| crystal | space group | functional | mean atomic volume [Å³/atom] |
|---|---|---|---|
| triclinic GdZrO4 | P-1 | r2SCAN meta-GGA | 13.8 |